Rh-Cu-Ni-Al compound Rh6CuNiAl4 in I4/mmm, tetragonal, (001) plane strained biaxially by +2.4%, remaining dimensions unchanged / PBEsol / mean density of states in a window of roughly ±0.4 eV centred on EF: 0.733 states/eV per atom / spin polarisation in the vicinity of the Fermi level: -24.33 % / max. atomic spin moment ms: 0.826 Bohr magnetons / average in-plane stress (σxx + σyy)/2 (tensile > 0): 10.16 GPa
Sc3YN2 (scandium yttrium nitride) in P6_3/mmc, hexagonal, 8 GPa / r2SCAN / mean density of states in a window of roughly ±0.4 eV centred on EF: 0.671 states/eV per atom
Pt-Ni compound PtNi4 in I4/mmm, tetragonal, collinear AFM, moments changing sign from one (110) plane to the next / v2-sregTM / mean density of states in a window of roughly ±0.4 eV centred on EF: 1.811 states/eV per atom / max. atomic spin moment ms: 0.450 Bohr magnetons
BaSrCa2Zn4Ge4 in C2/m, monoclinic / SCAN / mean density of states in a window of roughly ±0.4 eV centred on EF: 0.224 states/eV per atom
HfZrSbAs in P6_3mc, hexagonal / AM05 / mean density of states in a window of roughly ±0.4 eV centred on EF: 0.295 states/eV per atom
Cu-Ru-Ta compound CuRuTa2 in P4/mmm, tetragonal / r2SCAN / mean density of states in a window of roughly ±0.4 eV centred on EF: 0.815 states/eV per atom
HfVO4 (hafnium vanadium oxide) in P4/nmm, tetragonal / PBEsol / mean density of states in a window of roughly ±0.4 eV centred on EF: 0.362 states/eV per atom / spin polarisation in the vicinity of the Fermi level: 99.43 % / max. atomic spin moment ms: 1.096 Bohr magnetons
TiSn2NbSe8 (titanium tin niobium selenide) in P3m1, trigonal, biaxially strained by -3% in the (0001) plane / optB88-vdW / mean density of states in a window of roughly ±0.4 eV centred on EF: 0.310 states/eV per atom
Co9AgCu2 in P-1, -0.5% biaxial strain in the (001) plane / r2SCAN / mean density of states in a window of roughly ±0.4 eV centred on EF: 0.825 states/eV per atom / spin polarisation in the vicinity of the Fermi level: -69.39 % / max. atomic spin moment ms: 1.936 Bohr magnetons
TaV3Ge8 (tantalum vanadium germanide) in Immm, orthorhombic / SOGGA11 / mean density of states in a window of roughly ±0.4 eV centred on EF: 0.441 states/eV per atom
Pt4S (platinum sulfide) in P-42_1c, tetragonal / AM05 / mean density of states in a window of roughly ±0.4 eV centred on EF: 0.627 states/eV per atom
Ta-Mn-Cd compound Ta3Mn8Cd in P3m1, trigonal / GAM / mean density of states in a window of roughly ±0.4 eV centred on EF: 1.099 states/eV per atom / spin polarisation in the vicinity of the Fermi level: 22.05 % / max. atomic spin moment ms: 1.732 Bohr magnetons
Rh-Fe-Ir compound Rh6FeIr in P-3m1, trigonal / BEEF-vdW / mean density of states in a window of roughly ±0.4 eV centred on EF: 1.310 states/eV per atom / spin polarisation in the vicinity of the Fermi level: 9.79 % / max. atomic spin moment ms: 3.123 Bohr magnetons
TaWS5 in C2/c, at 4.5 GPa / LDA / mean density of states in a window of roughly ±0.4 eV centred on EF: 0.528 states/eV per atom
Co-Fe-Al-In compound Co6Fe3Al2In in Immm, orthorhombic, -0.75% uniaxial deformation along [100] / PBEsol / mean density of states in a window of roughly ±0.4 eV centred on EF: 0.500 states/eV per atom / spin polarisation in the vicinity of the Fermi level: -11.68 % / max. atomic spin moment ms: 2.782 Bohr magnetons / total energy per atom referenced to zero strain: 0.555 meV atom⁻¹ / uniaxial stress σ (positive in tension): -1.926 GPa
Hf2MoSnTe6S2 in P2/m, monoclinic / LDA / mean density of states in a window of roughly ±0.4 eV centred on EF: 0.535 states/eV per atom / spin polarisation in the vicinity of the Fermi level: 15.72 % / max. atomic spin moment ms: 1.070 Bohr magnetons
CaLaPt2Ni6B2 in P6/mmm, hexagonal, biaxially strained by +2% in the (0001) plane / PBEsol / mean density of states in a window of roughly ±0.4 eV centred on EF: 0.485 states/eV per atom / total energy per atom referenced to zero strain: 9.948 meV atom⁻¹ / average in-plane stress (σxx + σyy)/2 (tensile > 0): 5.863 GPa
NbWMo2Se8 (niobium tungsten molybdenum selenide) in Imm2, orthorhombic / TM / mean density of states in a window of roughly ±0.4 eV centred on EF: 0.279 states/eV per atom
Nb-V-Ir compound NbVIr10 in C2/m, monoclinic / r2SCAN / mean density of states in a window of roughly ±0.4 eV centred on EF: 0.665 states/eV per atom / polycrystalline shear modulus in the Voigt-Reuss-Hill approximation: 216.8 GPa / polycrystalline Young's modulus (Hill): 538.8 GPa / polycrystalline Poisson's ratio ν (Hill average): 0.242 / speed of sound (longitudinal, polycrystalline): 5.650 km s⁻¹ / vt (polycrystal): 3.295 km s⁻¹
WTa3Se8 (tungsten tantalum selenide) in P-6m2, hexagonal / HSE06 / mean density of states in a window of roughly ±0.4 eV centred on EF: 0.389 states/eV per atom
Li2ReS3 (lithium rhenium sulfide) in R-3c, rhombohedral / PBEsol / mean density of states in a window of roughly ±0.4 eV centred on EF: 0.466 states/eV per atom
WCr2PtC (tungsten chromium platinum carbide) in P4/mmm, tetragonal / PBEsol / mean density of states in a window of roughly ±0.4 eV centred on EF: 0.921 states/eV per atom / polycrystalline shear modulus in the Voigt-Reuss-Hill approximation: 162.1 GPa / polycrystalline Young's modulus (Hill): 406.8 GPa / highest zone-center phonon frequency of the computed cell: 845.0 cm⁻¹ / max. atomic spin moment ms: 0.676 Bohr magnetons / polycrystalline Poisson's ratio ν (Hill average): 0.254
V3MoC4 (vanadium molybdenum carbide) in P4/mmm, tetragonal / LDA / mean density of states in a window of roughly ±0.4 eV centred on EF: 0.578 states/eV per atom
TaNb2Mo8 in C2/m, +2% biaxial strain in the (001) plane / HSE06 / mean density of states in a window of roughly ±0.4 eV centred on EF: 0.412 states/eV per atom / total energy per atom referenced to zero strain: 14.19 meV atom⁻¹ / average in-plane stress (σxx + σyy)/2 (tensile > 0): 7.232 GPa